crystal & space group & system & method & remark & surface energy [J/m^2] \\
\hline
VMo5 & Cmmm & (100) slab, 8.8-Å-thick slab & DFT (PBEsol) & - & 3.1 \\
chalcopyrite copper gallium selenide & - & (110) slab, 7.9-Å-thick slab & LDA+U & doubtful: it includes the strain energy of another functional's geometry & 0.6 \\
orthorhombic CV2 & - & (110) slab, 3.5-Å-thick slab & r2SCAN meta-GGA & - & 2.9 \\
Rh2Co4Pt & R3m & (11-20) surface, 3.9 Å film & DFT (PBEsol) & - & 2.6 \\
IrRhNi2Al4 & P4/mmm & (110) slab, 6.2-Å-thick slab & DFT-LDA & doubtful: it includes the strain energy of another functional's geometry & 2.2 \\
InNiO3 & R3c & (11-20) slab, 10.4-Å-thick slab & HSE06 hybrid DFT & doubtful: it includes the strain energy of another functional's geometry & 0.9 \\
Pt6Ni5Al & C2/m & (100) slab, 19.4-Å-thick slab & PET-OMat-S (machine-learned potential) & - & 1.6 \\
CdHg2ZnS4 & I-42m & (100) surface, 8.6 Å film & DFT (PBEsol) & - & 0.7 \\